Computed values

formula	system	method	remark	result
unsupported (101) nanosheet comprising 5 cationic layers of t-Hf0.5Zr0.5O2 (P42/nmc)	indexed on a 3.6 × 3.6 × 5.2 Å cell, Hf and Zr in alternate planes, with 6 H2O taken up on each face per 45 Å² cell	r2SCAN+rVV10	this method missed its lab check; the bare film is only metastable	energy change from the bare film (per H2O taken up, negative if favorable) -1.113 eV
an extra La atom in silicon-rich hydrogenated amorphous silicon nitride (SiN:H) with 13% H	mean over cells' lowest sites	r2SCAN+rVV10 on r2SCAN geometries	not checked against measurements; the glass is a bond-switching model	transition level above valence band (+3/+1) 0.22 eV